DFT results

(010)-oriented β-Ga2O3 with a hydroxylated surface (terminal OH: 5.8 × 10¹⁴ cm⁻², bridging OH: 5.8 × 10¹⁴ cm⁻²), Ga atom (in CH2Ga; bonded to C, and to 3 O of the surface) of the adsorbed product of the step O-GaMe2* → O-Ga(CH2)* + CH4 (earlier: GaMe3 binds at O-H and loses Me as CH4), θ = 0.73 nm⁻²
functional: r2SCAN ΔSCF on r2SCAN+rVV10 geometries
remark: not checked against measurements; the product may have lower forms
Ga 2p3/2 core-level shift with respect to Ga bound to 3 C in gaseous Ga(CH3)3: -0.31 eV
ground-state (initial-state) contribution to the Ga 2p3/2 binding-energy shift relative to Ga bonded to 3 C in gaseous GaMe3: 0.56 eV
final-state part of the Ga 2p3/2 CLS vs. Ga bonded to 3 C in gas-phase trimethylgallium: -0.87 eV

bare GaN(10-10), surface Ga atom (bonded to 3 N, and to C of the adsorbate; 0.2 Å above the adsorbate-free surface's top heavy atom) beside reacted SiHMe3 (split into C2H7Si (on N) and CH3 (on Ga)), coverage 1.01 per nm²
functional: r2SCAN ΔSCF on r2SCAN+rVV10 geometries
remark: its lab check passed, but had no case like this; other products may be lower
Ga 2p3/2 BE shift from the substrate signal: 0.30 eV
Ga 2p3/2 initial-state shift vs. the substrate line: 0.14 eV
Ga 2p3/2 XPS shift due to final-state effects, measured from the substrate's own peak: 0.16 eV